ordered ZrNiGe0.5Si1.5 in Pm, monoclinic by SevenNet-l3i5 (machine-learned potential) (remark: doubtful: it relaxed to a cell whose proportions differ from the given one's by over 8%) => formation energy per atom -0.47 eV per atom
Sb10Te3 in R-3m, +1.5% biaxial strain in the (0001) plane by LAK => electronic density of states near the Fermi level (within about 0.4 eV) 0.187 states/eV per atom
scandium indium nitride Sc2InN3 in C2/m, monoclinic, +0.75% uniaxial strain parallel to [001] by PBEsol => unit cell dimension a 16.59 angstrom, cell length b 3.206 angstrom, c 5.602 angstrom, mass density 5.827 g cm⁻³, average nearest-neighbor distance 2.236 angstrom, shortest In–X distance (X in the first shell) 2.290 angstrom
Ti-Ta-Nb-Ru compound TiTaNb2Ru4 in Amm2, orthorhombic by PET-OMat-S (machine-learned potential) => volume 15.7 Å3/atom